Cd4Te2SeS [I-42m], electrons | r2SCAN+SOC | Seebeck coefficient S at T = 600 K and doping concentration 1e+18 cm⁻³: -301 uV/K | Seebeck coefficient S at T = 600 K and doping concentration 1e+19 cm⁻³: -132 uV/K | Seebeck coefficient S at T = 600 K and doping concentration 1e+20 cm⁻³: -44 uV/K
KPr(SO₄)₂ [P1̄] | r2SCAN | cV(298 K): 0.535 kJ/(kg K)